Computed values

Formula	Space group	System	Functional	Remark	Result
V4Co3Os	Im-3m	-	MACE-MPA-0 (machine-learned potential)	-	heat of formation -0.11 eV atom⁻¹
Ba1 Pd1 Sn1	P213, #198	(110) surface, 10.0 Å thick film	r²SCAN	-	surface energy 0.71 J/m²
Al5 Si1	P-62m, #189	(10-10) surface, 16.9 Å thick film	r²SCAN	-	density of electronic states g(E) within roughly 0.2 eV on either side of the Fermi level 0.393 states/eV per atom
KFeMo2O8	P-3m1	(10-10) surface, 9.8 Å film	GGA-PBEsol	-	ionization energy 5.45 eV
Al1 Au6 La2	P-3m1, #164	neutral hydrogen in an interstitial position (H_i), simulation box of 27 atoms	r2SCAN+D3(BJ)-ATM	-	density of electronic states g(E) within roughly 0.4 eV on either side of the Fermi level 0.415 states/eV per atom
Mo1 S3 Se1 V1	-	iodine incorporated on the sulfur sublattice (I_S) (site 2 of 3) in a sheet, doped with 16.7% iodine	r²SCAN	-	density of electronic states g(E) within roughly 0.4 eV on either side of the Fermi level 0.367 states/eV per atom
MgV2O4	I41/amd	Mn substituting for V, 1 in 8	PBEsol+DMFT	not the ground state	maximum long-time d-shell magnetic moment in the paramagnetic phase 4.660 Bohr magnetons; max. d-shell μ_inst 4.699 Bohr magnetons
Li5 Y3	Amm2, #38	-	GGA-PBEsol	-	density of electronic states g(E) within roughly 0.4 eV on either side of the Fermi level 1.062 states/eV per atom; Hill-averaged shear modulus G_H 13.98 GPa; Young's modulus (Voigt–Reuss–Hill average) 35.32 GPa; Γ-point frequency of the computational cell's topmost phonon branch 343.4 cm-1; Poisson's ratio ν_H in the Hill approximation 0.263; longitudinal sound velocity v_l (polycrystalline) 4.103 km s⁻¹
Fe1 Ni2 O6 Rh1	R3, #146	ruthenium incorporated on the rhodium sublattice (Ru_Rh), 1-in-4 replacement	r²SCAN	doubtful	net spin magnetic moment per cell 27 Bohr magnetons; maximum local spin moment 3.859 Bohr magnetons
As1 Sc4 Te4	I4/m, #87	-	HSE06	-	cell volume per atom 26.6 Å3/atom
Cd3 Mg3 O8 Zn2	Amm2, #38	neutral cadmium vacancy defect (v_Cd) (site 1 of 2), simulation box of 32 atoms	r²SCAN	doubtful: the moment doesn't fit the electron count, so bands are partly filled on this k-mesh	net spin magnetic moment per cell 1.658 Bohr magnetons; maximum local spin moment 0.221 Bohr magnetons
Ge3 Si4 Sn3	Cm, #8	phosphorus incorporated on the germanium sublattice (P_Ge) (next to 1 Ge, 1 Si and 2 Sn), 1-in-9 replacement	GGA-PBEsol	-	density of electronic states g(E) within roughly 0.4 eV on either side of the Fermi level 0.222 states/eV per atom